HISS gives an oxygen–zirconium divacancy (v_O–v_Zr) in ordered Hf0.5Zr0.5O2 (Pc, monoclinic) (on the O sublattice with 1 Hf and 2 Zr neighbours, average bond length 2.11 Å, total magnetization 1 μB for q = -1 and 0 μB for q = -2) (remark: one charge is never the lowest (negative U); the host also self-traps holes; such values missed their lab check) a vertical emission energy if radiative (hole capture at charge -2) of 0.42 eV and a vertical photoionization energy (hole release from charge -1) of 3.56 eV.
r2SCAN+rVV10 on r2SCAN geometries gives cleavage through a sheet of Mn on Rh sites in the (111) plane of cubic elemental rhodium (Fm-3m, cubic) (manganese sheet concentration 4.0/nm², equivalent to 1 in every 4 primitive planar cells, neutral supercell, split at an interlayer distance of 2.19 Å) (remark: the same calculation in r2SCAN missed its lab check; r2SCAN probably overstates the clean faces' magnetism) a change in the relaxed work of separation per Mn atom (its segregation energy from the crystal to the new surface, negative if it embrittles) of -0.24 eV and a relative change in the relaxed work of separation (from the pure crystal's) of -2.8 %.
HSE06 hybrid DFT gives C_O-H complex near the a-HfO2/a-InGaZnO4 interface (a-InGaZnO4 side of interface 1, d = 0.9 Å) (remark: one site in one model; this method missed its lab check) an isotropic C-13 hyperfine coupling of the atom with the most spin (charge state 0) of 67.5 MHz.
r2SCAN ΔSCF on r2SCAN+rVV10 geometries gives a Si atom (bonded to 3 H and Si) of intact adsorbed Si2H6 on bare monoclinic HfO2(001) (coverage 0.95 per nm²) (remark: its lab check passed, but had no case like this; the surface is metastable, as it has a lower form; at best metastable, as a reacted form is lower; a bond of the surface opens) a core-level Si 2p3/2 binding energy (from the vacuum level of the adsorbate-free surface, calibrated to one measured line) of 106.13 eV.
r2SCAN meta-GGA predicts that an O atom (bonded to 3 Ga; 3.29 Å from the defect) at an O vacancy (charge +2; the missing O was bonded to 3 Ga; nearest metals Ga at 2.0 Å, Ga at 2.2 Å, Ga at 2.6 Å, Ga at 3.1 Å and Ga at 3.4 Å) in amorphous-phase Ga2O3 (remark: such values missed their lab check; a learned potential made the glass) has a quadrupole coupling C_Q of ¹⁷O of 4.93 MHz and a field-gradient asymmetry η of 0.37.
PBE0-D3(BJ)//ωB97X-D3(BJ) gives an intermediate of the gas-phase protolysis Pt(CH3)3Cp + HBr → Pt(CH3)2CpBr + CH4 (on the singlet surface, old Pt-C bond retained and new H-C bond formed, other reacting bonds absent) (remark: not checked against measurements) an enthalpy at 298 K relative to the separated reactants of 94.9 kJ/mol.
r2SCAN meta-GGA gives an In atom (bonded to 6 O at 2.09 to 2.36 Å) in amorphous In-Ga-Zn-O (In:Ga:Zn = 3:1:1) (quenched, defect-free, sample ID 5) (remark: such values missed their lab check, which had only other elements; a learned potential made the glass) a quadrupole coupling C_Q of ¹¹⁵In of -190 MHz and a field-gradient asymmetry η of 0.29.
HSE06 hybrid DFT predicts that Re on Si's site in 4H-SiC (P63mc) (4H polytype, charge 0, spin 1/2, on the hexagonal site of Si, about Cs symmetry, nucleus: Si with 4 C at 1.88 to 1.90 Å, 3.12 Å from the atom with the most spin, mean of 2 alike) (remark: a mean over unlike nuclei or directions) has a net spin on the atom (in its Voronoi cell) of 0.006 electrons, a net s spin on the atom (in its PAW sphere) of 0.001 electrons and a net p spin on the atom (in its PAW sphere) of 0.003 electrons.
r2SCAN meta-GGA predicts that C on Al's site next to Ca on Al's site in alpha-Al2O3 (R-3c) (in its lowest form at each charge) (remark: not checked against measurements) has a relaxation volume (charge 0) of 13.2 Å³, a slope of the formation energy with tensile biaxial strain in the (001) plane (charge 0) of -317 meV/%, a slope of the formation energy with tensile strain under uniaxial stress along [100] (charge 0, minimum over orientations) of -155 meV/% and a slope of the formation energy with tensile strain under uniaxial stress along [100] (charge 0, maximum over orientations) of -74 meV/%.
PBEsol on HSE06 geometries predicts that N at the P position complexed with S at the P position (N_P–S_P) in gallium monophosphide (net charge 0, electron spin 1/2, roughly Cs local symmetry) (remark: this charge is never the stable one) has a net spin on all the Ga atoms of 0.52 electrons, a net spin on all the N atoms of 0.09 electrons, a net spin on all the P atoms of 0.34 electrons and a net spin on all the S atoms of 0.05 electrons.
rev-vdW-DF2//r2SCAN+rVV10 gives BCl3 adsorbed on fluorinated MgO(111), with 13.1 bridging F per nm² (coverage 1.09 per nm², intact) (remark: not checked against measurements) an adsorption energy (negative if bound) of -0.26 eV.
LAK on r2SCAN geometries gives an In atom (bonded to 6 O; 3.54 Å from the defect) at interstitial H (charge -1; as a hydroxyl; nearest metals In at 2.6 Å, In at 2.7 Å, In at 2.7 Å, In at 2.9 Å and In at 3.5 Å) in amorphous In2O3 (remark: such values missed their lab check, which had only other elements; a learned potential made the glass; it may ionize in a larger cell; metals trap two of the electrons, and in HSE06 such forms are almost never as stable as charge +1; includes a lasting rearrangement of the glass) a quadrupole coupling C_Q of ¹¹⁵In of 96 MHz.
ωB97M-V/C-PCM//B3LYP-D4 predicts that H3O⁺-assisted hydrolysis of Si(OH)F2–OSiH3 (a cluster mimicking SiO2) at the Si–O bond in water (1 M etchant, no further explicit water, associative path) (remark: this method missed its lab check; with so few waters the separated reactants lie too high, so the etchant seems too reactive) has a Gibbs energy of the reactant complex relative to the separated reactants (25 °C) of 8.7 kJ/mol, a Gibbs energy of the first transition state relative to the separated reactants (Si-O forms and H transfer, 25 °C) of 77.1 kJ/mol, a Gibbs energy of the intermediate relative to the separated reactants (adduct, 25 °C) of 42.6 kJ/mol, a Gibbs energy of the second transition state relative to the separated reactants (Si-O breaks and H transfer, 25 °C) of 81.3 kJ/mol and a Gibbs energy of the product complex relative to the separated reactants (25 °C) of 30.9 kJ/mol.
r2SCAN meta-GGA predicts that an In atom (bonded to 5 O; 2.91 Å from the defect) at interstitial H (charge -1; as a hydroxyl; nearest metals In at 2.5 Å, In at 2.6 Å, In at 2.6 Å, In at 2.8 Å and In at 2.9 Å) in amorphous In-Zn oxide (In:Zn = 5:1) (remark: not checked against measurements; a learned potential made the glass; it may ionize in a larger cell; metals trap two of the electrons, and in HSE06 such forms are almost never as stable as charge +1; without the cell's charged background, about 0.2 eV higher per unit of positive charge; with the core hole its sign may differ) has an initial-state In 1s binding-energy shift (relative to its element's mean in the defect-free film) of -0.19 eV and an initial-state In 1s binding-energy shift (relative to the same atom without the defect) of 0.25 eV.
HSE06 on r2SCAN geometries gives an O atom (bonded to 2 In and 1 Zn; 2.85 Å from the defect) at an O vacancy (charge 0; the missing O was bonded to 3 In and 2 Zn; nearest metals Zn at 1.6 Å, In at 1.9 Å, In at 2.4 Å, Zn at 2.4 Å and In at 2.7 Å) in amorphous InZnO_x (In/Zn = 1/2) (remark: such values missed their lab check; a learned potential made the glass; includes a lasting rearrangement of the glass) a quadrupole coupling C_Q of ¹⁷O of -3.60 MHz.
DFT (PBEsol) gives tetragonal (P42/nmc) ZrO2 with Y on 12.5% of the cation sites and compensating vacancies on 3.12% of the O sites (clamped to the polar phase's (001) plane at +2% biaxial strain, in its own lowest orientation, one quasi-random Zr28Y4O62 cell) (remark: the same calculation in r2SCAN+rVV10 missed its lab check; a more distorted form of the stress-free polar phase is lower; the tetragonal cell is distorted, and is tetragonal only on average) an energy relative to the polar Pca21 film of -17.2 meV per formula unit.
r2SCAN with HSE06 band edges predicts that Ru at the La position (Ru_La) in rhombohedral perovskite lanthanum aluminium oxide (remark: less sure for a partly filled d or f shell; r2SCAN misplaces the host's 4f levels; a charge may not be stable; the host's gap may be too narrow) has a transition level above valence band (-2/-3) of 5.19 eV and a transition level below conduction band (-2/-3) of 0.12 eV.
RPBE on r2SCAN geometries gives gold in place of an hafnium atom in amorphous Hf41Si11N48 (site-averaged) (remark: not checked against measurements; a learned potential made the glass) a substitution energy (against bulk Au and bulk Hf) of 3.16 eV.
r2SCAN ΔSCF predicts that Ca at the Y position (Ca_Y) in C-type yttrium sesquioxide (charge -1, on the Y site with 6 O at 2.28 Å, atom: Y with 6 O at 2.22 to 2.36 Å, 3.5 Å from the defect) (remark: such values missed their lab check, which had only other elements) has a core-level Y 3d binding-energy shift (relative to the same site in the perfect crystal) of -0.36 eV, a core-level Y 3d binding-energy shift (relative to the mean over Y's sites in the perfect crystal) of -0.39 eV, an initial-state part of the Y 3d shift (relative to the same site in the perfect crystal) of -0.36 eV and a final-state (screening) part of the Y 3d shift (relative to the same site in the perfect crystal) of 0.00 eV.
r2SCAN on HSE06 geometries predicts that Zr at the Si position complexed with the O self-interstitial (Zr_Si–O_i) in α-quartz silicon(IV) oxide (P3221, trigonal) (charge +1, spin 1/2, about C1 symmetry, nucleus: Si with 4 O at 1.60 to 1.64 Å, 3.52 Å from the atom with the most spin) has a net spin on the atom (in its Voronoi cell) of 0.000 electrons.
harmonic transition-state theory on rev-vdW-DF2 gives the reaction Ru(CH2CHCHCH2)(PhEt)* + O* → Ru(CH2CHCHCH2)* + cyclo[C(CH2CH3)(O)CHCHCHCHCH]* on Ru(0001) precovered with 7.5 O per nm² (1.59 nm² cell, PhEt: ethylbenzene) (remark: this method missed its lab check on clean surfaces' barriers; an adsorbate's ring lies on the surface, and has nearly left its metal; an adsorbed state may be short-lived; the barrier may be far too high, as the path may not begin at the reactant's lowest pose; the barrier may be too low, as DFT didn't follow the whole path; DFT didn't follow the whole path; may be too fast, as any rise to the separated fragments isn't counted) a log10 of the forward rate constant in s⁻¹ (200 °C, per site at unit coverages) of -4.6, a log10 of the forward rate constant in s⁻¹ (300 °C, per site at unit coverages) of -1.5 and a log10 of the forward rate constant in s⁻¹ (400 °C, per site at unit coverages) of 0.6.
r2SCAN+rVV10 gives the etch step (*Ge)GeF3 + F2(g) → *GeF + GeF4(g) (F2 breaking the last Ge-Ge back bond; once the site has reacted with 2 F2) on Si0.5Ge0.5(100) 2×1 with a single F bonded to each dimer atom (in-plane supercell area: 1.22 nm2) (remark: one random arrangement of the alloy) a zero-point correction to the reaction energy (from the separated reactants to the separated products) of 0.04 eV.
r2SCAN meta-GGA gives a substitutional Ga atom complexed with interstitial F (Ga_Ge–F_i) in germanium (at the measured lattice, charge 0, C1 but nearly Cs symmetry, atom: the defect's F, with 1 Ge and 1 Ga as neighbours) an on-site force constant (stiffest axis, with all other atoms held) of 19.5 eV/Å², an on-site force constant (middle axis, with all other atoms held) of 2.84 eV/Å² and an on-site force constant (softest axis, with all other atoms held) of 0.61 eV/Å².
ωB97M-V//r2SCAN+rVV10 predicts that CF2 adsorbed on fluorinated rutile GeO2(110), with 5.6 terminal F and 5.6 bridging F per nm² (coverage 0.93 per nm², intact) (remark: not checked against measurements; depends on the slab's thickness; at best metastable, as a reacted form is lower in r2SCAN+rVV10) has an adsorption energy (negative if bound) of -0.26 eV.